When o-Hf0.5Zr0.5O2 (Pca2₁, polar) with 3.12% of O sites vacant and uncompensated (biaxially strained (-2%) (001) film, one Hf16Zr16O62 special quasi-random supercell, monodomain state, direction 1 the long axis and direction 3 the polar axis, with P measured from fluorite) is calculated with r2SCAN+rVV10, the clamped-ion piezoelectric constant e33 is 0.69 C/m², the internal-strain part of the piezoelectric constant e33 is -1.97 C/m² and the clamped-ion elastic constant C33 is 437 GPa.

When terbium-doped ZrO2 in the polar Pca2_1 phase, Tb on 18.8% of cation sites with compensating V_O on 4.69% of O sites (cell and ions relaxed to zero stress, single Zr26Tb6O61 SQS cell, single-domain state, 1 along the long axis, 3 along P measured from the fluorite phase) is calculated with r2SCAN+rVV10 (remark: the polar phase is strongly distorted; a more distorted form of the stress-free polar phase is lower), the clamped-ion piezoelectric constant e33 is 0.42 C/m², the internal-strain part of the piezoelectric constant e33 is -0.73 C/m² and the clamped-ion elastic constant C33 is 416 GPa.

We ran r2SCAN+rVV10 on the polar Pca2₁ phase of HfO2 with 12.5 cat.% Y and 6.25 cat.% Mo (cell and ions relaxed to zero stress, single Hf26Y4Mo2O64 SQS cell, single-domain state, 1 along the long axis, 3 along P measured from the fluorite phase) and found that its clamped-ion piezoelectric constant e33 is 0.59 C/m², its internal-strain part of the piezoelectric constant e33 is -2.26 C/m² and its clamped-ion elastic constant C33 is 440 GPa.

We ran r2SCAN+rVV10 on polar orthorhombic (Pca21) Hf0.5Zr0.5O2 with La on 3.12% of the cation sites and P on 3.12% of the cation sites (stress-free, one quasi-random Hf15Zr15LaPO64 cell, single domain, axis 1 the long one and 3 along the polarization as counted from fluorite) and found that its clamped-ion piezoelectric constant e33 is 0.57 C/m², its internal-strain part of the piezoelectric constant e33 is -1.92 C/m² and its clamped-ion elastic constant C33 is 429 GPa.

We ran r2SCAN+rVV10 on the polar Pca2₁ phase of HfO2 with 9.38 cat.% La and 9.38 cat.% V (cell and ions relaxed to zero stress, single Hf26La3V3O64 SQS cell, single-domain state, 1 along the long axis, 3 along P measured from the fluorite phase) (remark: the polar phase is strongly distorted) and found that its clamped-ion piezoelectric constant e33 is 0.45 C/m², its internal-strain part of the piezoelectric constant e33 is -2.80 C/m² and its clamped-ion elastic constant C33 is 428 GPa.

When polar orthorhombic (Pca21) Hf0.5Zr0.5O2 with Gd on 12.5% of the cation sites and F on 6.25% of the anion sites (cell and ions relaxed to zero stress, single Hf14Zr14Gd4O60F4 SQS cell, single-domain state, 1 along the long axis, 3 along P measured from the fluorite phase) is calculated with r2SCAN+rVV10, the clamped-ion piezoelectric constant e33 is 0.56 C/m², the internal-strain part of the piezoelectric constant e33 is -1.99 C/m² and the clamped-ion elastic constant C33 is 412 GPa.

When polar orthorhombic (Pca21) ZrO2 with C on 3.12% of the anion sites and compensating vacancies on 3.12% of the O sites (stress-free, Zr32C2O60 cell, single domain, axis 1 the long one and 3 along the polarization as counted from fluorite) is calculated with r2SCAN+rVV10, the clamped-ion piezoelectric constant e33 is 0.58 C/m², the internal-strain part of the piezoelectric constant e33 is -1.41 C/m² and the clamped-ion elastic constant C33 is 427 GPa.

When polar orthorhombic (Pca21) ZrO2 with La on 9.38% of the cation sites and V on 9.38% of the cation sites (stress-free, one quasi-random Zr26La3V3O64 cell, single domain, axis 1 the long one and 3 along the polarization as counted from fluorite) is calculated with r2SCAN+rVV10 (remark: the polar phase is strongly distorted), the clamped-ion piezoelectric constant e33 is 0.48 C/m², the internal-strain part of the piezoelectric constant e33 is -2.17 C/m² and the clamped-ion elastic constant C33 is 405 GPa.

We ran r2SCAN+rVV10 on wurtzite ZnO with Na on 8.33% of the cation sites and compensating vacancies on 4.17% of the O sites (stress-free, one quasi-random Zn44Na4O46 cell, single domain) and found that its clamped-ion piezoelectric constant e33 is -0.57 C/m², its internal-strain part of the piezoelectric constant e33 is 1.77 C/m² and its clamped-ion elastic constant C33 is 285 GPa.